DFT results

Hf₆GeSb₂ in P6̄2m | r2SCAN | Fermi-level density of states 0.30 per eV per atom
LaSb₂ in Cmce | r2SCAN+rVV10 | Fermi-level density of states 0.27 per eV per atom